At the optB88-vdW//r2SCAN+rVV10 level, the reaction MoOCl4 → MoOCl3* + Cl* on disordered RuO₂ on Ru(0001) with an OH density of 3.8 nm⁻² (ruthenium native-oxide model) (1.57 nm² cell) (remark: r2SCAN+rVV10 missed its lab check on barriers; a lower path may exist; a structure isn't fully relaxed; its electronic state is in doubt; one patch of a glass that a learned potential made) shows a transition-state energy (relative to the separated reactants) of -1.19 eV. At the scalar-relativistic CCSD(T) level, a pair of neutral Rb and Te atoms in vacuum (lowest electronic state found, head-on collision, by centre-of-mass energy) (remark: not checked against measurements) shows a distance of closest approach (at 1000 eV) of 0.696 Å and a distance of closest approach (at 3000 eV) of 0.4879 Å. According to DFT-r2SCAN, the (10-15)-twin boundary in WC-prototype TaN has a radius of the largest interstitial hole, to the nearest nucleus of 2.15 Å. At the DFT-HSE06 level, an Agᵢ center in beta-Si₃N₄ in P6₃/m (with the pure elements as reservoirs) (remark: a lower state may be missing; not checked against measurements) shows a formation energy with Fermi level in mid gap of 3.16 eV, a most stable charge with Fermi level in mid gap of 1 e, a formation energy with Fermi level at valence band top (charge +1) of 0.28 eV, a formation energy with Fermi level at valence band top (charge 0) of 4.77 eV, a formation energy with Fermi level at valence band top (charge -1) of 9.44 eV and a formation energy with Fermi level at valence band top (charge -3) of 19.82 eV.